Computed values

1. a Si vacancy near the interface of pseudomorphic Si0.5Ge0.5 on Si(001), 4.9 Å into the Si0.5Ge0.5 from interface 1, at a site bonded to 2 Ge + 2 Si: HSE06 hybrid DFT (remark: one site in one model; this method missed its lab check) ε_vert(0→-1) − E_VBM(Si0.5Ge0.5) 0.49 eV, E_rel (q: 0 → -1, after the vertical transition) 0.14 eV, ε_vert(-1→0) − E_VBM(Si0.5Ge0.5) 0.23 eV, E_rel (q: -1 → 0, after the vertical transition) 0.13 eV, mass-weighted structural difference between the equilibrium geometries in charge states 0 and -1 2.9 amu^½ Å